{"formula": "ordered HfSe1.5S0.5", "case": "free-standing 2D crystal", "xc": "HSE06", "E_vac − E_CBM [eV]": 4.86}
{"formula": "alpha-V2O5", "sg": "Pmmn", "case": "sheet, 1 layer", "xc": "HSE06", "E_vac − E_CBM [eV]": 6.26, "expt.": "V2O5 (Pmmn): electron affinity = 6.46 eV"}